Computed values

With DFT-HSE06, we obtain for Cd3PbS4 (Pm-3m) (remark: doubtful: the cell and its end members may not have kept one structure) an energy of mixing from PbS and CdS in the Fm-3m structure of 65.59 meV/atom.